First-principles data

## triclinic Tl3SiTe3 (P-1), (10-1) face
r2SCAN+rVV10 results
specific surface energy: 0.27 J m⁻²

## orthorhombic Zr6Hf3N (Cmc2_1), (010) face
r²SCAN results
specific surface energy: 1.86 J m⁻²